According to HSEsol, a (11-20)-oriented surface of LiSn3BiTe5 (lithium tin bismuth telluride) [R3m] (4.4 Å slab) has a theoretical smallest direct gap of 1.556 eV.